DFT results

- gas-phase reaction W(O)HBr3 → WOBr2 + HBr: ωB97M(2)//PBE0-D3(BJ) (remark: not checked against measurements; a ground state's spin is unsure) reaction enthalpy at 298 K 165.2 kJ/mol
- β-Si3N4(0001) with 6.0 OH and 6.0 NH per nm², bis(tert-butylimido)bis(dimethylamido)molybdenum adsorbed, 1.50 nm² cell: r2SCAN+rVV10 (remark: the slab has a lower form) shortest distance from the molecule's N to the surface's H 1.52 Å, elongation of the molecule's most stretched Mo-N bond on adsorption 4 %, net Bader charge of the adsorbed molecule 0.13 e
- orthorhombic hafnium oxide (Pca2_1), substitutional carbon impurity at the oxygen site neighboring a substitutional titanium impurity at the hafnium site, charge -2, at a 4-fold site of O, C1 symmetry, local vibrational mode: the only one, mainly a stretch of Ti-C: HSE06 at r2SCAN's lattice (remark: its lab check passed, but had no case like this) harmonic wavenumber 918 cm-1
- Ce-doped antipolar orthorhombic Pbca Hf0.5Zr0.5O2 with 6.25% of the cation sites occupied by Ce, -2% biaxial strain relative to the polar phase's (111) plane, lowest-energy orientation for this phase, one Hf15Zr15Ce2O64 SQS cell: r2SCAN+rVV10 effective coordination number of O 3.4, mean bond length of O 2.134 Å